DFT results

At the DFT-r2SCAN level, a neutral vacancy on the Cu sublattice (V_Cu) (4-fold site) in Ca3 Cu3 Zn8 (C2/m, monoclinic) (28 atoms/cell) shows an average outward movement of the atoms coordinating the defect site of -0.097 Å and a maximum change in position of a host atom of 0.264 Å.
At the DFT-r2SCAN level, a neutral vacancy on the Pt sublattice (V_Pt) (site 2 of 4) in Ca2 P3 Pt7 Sc1 (I-4m2, tetragonal) (26 atoms/cell) shows an average outward movement of the atoms coordinating the defect site of 0.018 Å and a maximum change in position of a host atom of 0.045 Å.
At the DFT-r2SCAN level, neutral Y on the Cu site (Y_Cu) in Cu4 Y1 Zn2 (I4/mmm, tetragonal) (28 atoms/cell) shows an average outward movement of the atoms coordinating the defect site of 0.166 Å and a maximum change in position of a host atom of 0.469 Å.
At the DFT-r2SCAN level, a neutral vacancy on the Hf sublattice (V_Hf) (site 1 of 2) in As4 Hf3 Ni4 (Fmm2, orthorhombic) (33 atoms/cell) shows an average outward movement of the atoms coordinating the defect site of -0.211 Å and a maximum change in position of a host atom of 0.218 Å.
According to DFT-r2SCAN, neutral Ir on the Al site (Ir_Al) in Al3 Ir1 Ta2 (P63/mmc, hexagonal) (36 atoms/cell) has an average outward movement of the atoms coordinating the defect site of -0.008 Å and a maximum change in position of a host atom of 0.079 Å.
According to DFT-r2SCAN, a neutral vacancy on the Cs sublattice (V_Cs) (site 2 of 2) in As2 Cl9 Cs3 (P-3m1, trigonal) (28 atoms/cell) has an average outward movement of the atoms coordinating the defect site of 0.021 Å and a maximum change in position of a host atom of 0.198 Å.
At the DFT-r2SCAN level, a neutral P vacancy (site 4 of 4) in Ga3AlN2P2 (P1) (32-atom cell) shows an average outward movement of the atoms coordinating the defect site of -0.190 Å and a maximum change in position of a host atom of 0.300 Å.
At the DFT-r2SCAN level, a neutral vacancy on the La sublattice (V_La) (15-fold site) in Ga1 La3 O1 (C2/m, monoclinic) (30 atoms/cell) (remark: doubtful: the result may have an error that comes from the set-up or the analysis) shows an average outward movement of the atoms coordinating the defect site of 0.287 Å.
According to DFT-r2SCAN, a neutral Pb vacancy (6-fold site) in Pb2AsI (R3m) (28-atom cell) has an average outward movement of the atoms coordinating the defect site of 0.033 Å and a maximum change in position of a host atom of 0.117 Å.
At the DFT-r2SCAN level, neutral Ir on the Ti site (Ir_Ti) in Ir2 Nb3 Ti3 (R32, rhombohedral) (32 atoms/cell) shows an average outward movement of the atoms coordinating the defect site of -0.005 Å and a maximum change in position of a host atom of 0.026 Å.
According to r2SCAN+D3(BJ), neutral Zr on the Hf site (Zr_Hf) in Hf2 S8 Ta1 Zr1 (C2/m, monoclinic) (36 atoms/cell) has an average outward movement of the atoms coordinating the defect site of 0.026 Å and a maximum change in position of a host atom of 0.028 Å.
According to r2SCAN+D3(BJ), a neutral vacancy on the Sn sublattice (V_Sn) (site 2 of 2) in Se10 Sn4 Zr1 (P-3m1, trigonal) (45 atoms/cell) (remark: doubtful: the cell's symmetry or starting geometry may have kept it from a lower structure) has an average outward movement of the atoms coordinating the defect site of -0.029 Å and a maximum change in position of a host atom of 0.846 Å.
According to DFT-r2SCAN, a neutral O vacancy (next to 1 Co, 1 Fe and 2 Ni) in CoFeNiO4 (Imma) (28-atom cell) has an average outward movement of the atoms coordinating the defect site of -0.034 Å and a maximum change in position of a host atom of 0.149 Å.
At the DFT-r2SCAN level, a neutral vacancy on the As sublattice (V_As) (next to 2 La and 4 Y) in As4 La1 Y3 (Cmmm, orthorhombic) (48 atoms/cell) shows an average outward movement of the atoms coordinating the defect site of 0.062 Å and a maximum change in position of a host atom of 0.106 Å.
At the DFT-r2SCAN level, a neutral vacancy on the C sublattice (V_C) (site 3 of 3) in C5 Nb1 Si4 (I-4m2, tetragonal) (50 atoms/cell) shows an average outward movement of the atoms coordinating the defect site of -0.144 Å and a maximum change in position of a host atom of 0.271 Å.
At the DFT-PBEsol level, a neutral Ga-on-Hf antisite in Hf2Mn3Ga (R-3m) (24-atom cell) shows an average outward movement of the atoms coordinating the defect site of -0.025 Å and a maximum change in position of a host atom of 0.059 Å.
At the DFT-r2SCAN level, a neutral vacancy on the Al sublattice (V_Al) (8-fold site) in Al4 Ni1 Rh5 (P4/mmm, tetragonal) (40 atoms/cell) shows an average outward movement of the atoms coordinating the defect site of -0.021 Å and a maximum change in position of a host atom of 0.125 Å.
At the DFT-PBEsol level, a neutral vacancy on the Co sublattice (V_Co) (site 3 of 13) in Co13 Pd1 (Cm, monoclinic) (42 atoms/cell) shows an average outward movement of the atoms coordinating the defect site of -0.026 Å and a maximum change in position of a host atom of 0.051 Å.
At the DFT-r2SCAN level, a neutral vacancy on the Rb sublattice (V_Rb) in rubidium tellurate (Rb2TeO4) (I4/mmm, tetragonal) (35 atoms/cell) shows an average outward movement of the atoms coordinating the defect site of 0.040 Å and a maximum change in position of a host atom of 0.085 Å.
At the DFT-r2SCAN level, a neutral vacancy on the Rh sublattice (V_Rh) in Mo1 Rh1 Zr2 (P4/mmm, tetragonal) (32 atoms/cell) shows an average outward movement of the atoms coordinating the defect site of -0.022 Å and a maximum change in position of a host atom of 0.022 Å.
According to DFT-HSE06, a neutral vacancy on the O sublattice (V_O) (site 8 of 8) in ordered Cd2Sn2.5Ge0.5O8 (P-1, triclinic) (26 atoms/cell) has an average outward movement of the atoms coordinating the defect site of -0.127 Å and a maximum change in position of a host atom of 0.737 Å.
According to DFT-r2SCAN, a neutral vacancy on the Cr sublattice (v_Cr) (next to 8 Cr) in Cr5 V1 (Cmmm, orthorhombic) (24 atoms/cell) has an average outward movement of the atoms coordinating the defect site of -0.024 Å and a maximum change in position of a host atom of 0.033 Å.
According to DFT-r2SCAN, a neutral vacancy on the O sublattice (V_O) (site 1 of 3) in C1 O5 Ti4 (P-1, triclinic) (30 atoms/cell) has an average outward movement of the atoms coordinating the defect site of 0.117 Å and a maximum change in position of a host atom of 0.128 Å.
At the DFT-r2SCAN level, a neutral In vacancy (site 3 of 4) in In2GaSb3 (P3m1) (36-atom cell) shows an average outward movement of the atoms coordinating the defect site of -0.381 Å and a maximum change in position of a host atom of 0.407 Å.
At the r2SCAN+D3(BJ) level, a neutral vacancy on the S sublattice (V_S) (site 1 of 3) in Pt1 S3 Se1 Ti1 (Cm, monoclinic) (36 atoms/cell) shows an average outward movement of the atoms coordinating the defect site of 0.158 Å and a maximum change in position of a host atom of 0.237 Å.
According to DFT-r2SCAN, a neutral vacancy on the Sr sublattice (v_Sr) (site 2 of 2) in Mo1 O8 Sr4 V1 (Cmmm, orthorhombic) (28 atoms/cell) has an average outward movement of the atoms coordinating the defect site of 0.098 Å and a maximum change in position of a host atom of 0.212 Å.
At the DFT-r2SCAN level, a neutral La-on-Zn antisite (4-fold site) in LaZn3Si (I4mm) (25-atom cell) shows an average outward movement of the atoms coordinating the defect site of 0.239 Å and a maximum change in position of a host atom of 0.501 Å.
At the DFT-r2SCAN level, a neutral vacancy on the Ge sublattice (V_Ge) (site 7 of 13) in ordered Sn0.1875Ge0.8125 (Cm, monoclinic) (48 atoms/cell) (remark: doubtful: a label or description may not fit the structure that was computed) shows an average outward movement of the atoms coordinating the defect site of -0.572 Å.
At the DFT-r2SCAN level, a neutral vacancy on the Ba sublattice (V_Ba) (site 1 of 2) in Ba3 In2 O9 W1 (P-3m1, trigonal) (45 atoms/cell) shows an average outward movement of the atoms coordinating the defect site of 0.129 Å and a maximum change in position of a host atom of 0.193 Å.
At the DFT-r2SCAN level, a neutral vacancy on the Mo sublattice (V_Mo) (next to 2 Mo, 4 Ta and 2 W) in Mo2 Ta3 W3 (Amm2, orthorhombic) (32 atoms/cell) shows an average outward movement of the atoms coordinating the defect site of -0.044 Å and a maximum change in position of a host atom of 0.072 Å.
At the DFT-PBEsol level, a neutral vacancy on the Pt sublattice (V_Pt) in Mn1 Pd2 Pt1 (P4/mmm, tetragonal) (32 atoms/cell) shows an average outward movement of the atoms coordinating the defect site of -0.033 Å and a maximum change in position of a host atom of 0.040 Å.
At the DFT-r2SCAN level, a neutral vacancy on the Pd sublattice (V_Pd) (8-fold site) in Au1 Pd8 Sn6 (R-3, rhombohedral) (30 atoms/cell) shows an average outward movement of the atoms coordinating the defect site of -0.185 Å and a maximum change in position of a host atom of 0.430 Å.